Calculated properties

Calculations on the reaction AlMe2(OiPr) → AlMe(OiPr)* + Me* (AlMe2(OiPr) = isopropoxodimethylaluminium) at a full inhibitor layer of butanethiol (bound by BuSH → C4H9S* + ½ H2; 6.1 per nm²), less one molecule per cell, on clean (111) facet of Cu (1.48 nm² cell, gas at 10 Pa) with transition-state theory on r²SCAN+rVV10 (remark: not checked against measurements; the product can fall back, so it assumes a further step that takes 1 s; with estimated vibrations) yield a log10 of the net rate per site in s⁻¹, ignoring competing reactions (150 °C) of -10.7, a log10 of the net rate per site in s⁻¹, ignoring competing reactions (250 °C) of -11.5 and a log10 of the net rate per site in s⁻¹, ignoring competing reactions (350 °C) of -12.0.
With transition-state theory on HSE06-D3(BJ)//r²SCAN+rVV10, we obtain for the reaction O-H* + Mo(NtBu)2(NMe2)2 → O-Mo(NtBu)(NHtBu)(NMe2)2* (Mo(NtBu)2(NMe2)2 = bis(tert-butylimido)bis(dimethylamido)molybdenum) on amorphous TiO₂ surface with an OH density of 4.1 nm⁻² (1.46 nm² cell, gas at 10 Pa) (remark: r2SCAN+rVV10 missed its lab check on sticking probabilities; one patch of a glass that a learned potential made; the product can fall back, so it assumes a further step that takes 1 s) a log10 of the net rate per site in s⁻¹, ignoring competing reactions (150 °C) of 4.2, a log10 of the net rate per site in s⁻¹, ignoring competing reactions (250 °C) of 1.7, a log10 of the net rate per site in s⁻¹, ignoring competing reactions (350 °C) of -1.7 and a log10 of the net rate per site in s⁻¹, ignoring competing reactions (450 °C) of -4.1.
Calculations on the reaction Si-H* + RuCp2 → Si-Ru(C5H5)* + CpH (RuCp2 = bis(cyclopentadienyl)ruthenium) on Si(100)-(2×1):H with one H per dimer atom (1.18 nm² cell, gas at 10 Pa) with transition-state theory on r²SCAN+rVV10 (remark: this method missed its lab check on sticking probabilities) yield a log10 of the net rate per site in s⁻¹, ignoring competing reactions (150 °C) of -15.9, a log10 of the net rate per site in s⁻¹, ignoring competing reactions (250 °C) of -12.3, a log10 of the net rate per site in s⁻¹, ignoring competing reactions (350 °C) of -10.1 and a log10 of the net rate per site in s⁻¹, ignoring competing reactions (450 °C) of -8.6.
Calculations on the reaction SiMe3(NMe2) → SiMe3* + NMe2* (SiMe3(NMe2) = (dimethylamino)trimethylsilane) on hydroxylated monoclinic ZrO₂ (1̄11) surface with a bridging OH density of 4.5 nm⁻² (1.33 nm² cell, gas at 10 Pa) with transition-state theory on ωB97M-V//r²SCAN+rVV10 (remark: r2SCAN+rVV10 missed its lab check on sticking probabilities; includes a rearrangement of the surface; the product can fall back, so it assumes a further step that takes 1 s; the saddle may be that of another motion; with estimated vibrations) yield a log10 of the net rate per site in s⁻¹, ignoring competing reactions (150 °C) of -6.4, a log10 of the net rate per site in s⁻¹, ignoring competing reactions (250 °C) of -8.1, a log10 of the net rate per site in s⁻¹, ignoring competing reactions (350 °C) of -9.4 and a log10 of the net rate per site in s⁻¹, ignoring competing reactions (450 °C) of -10.3.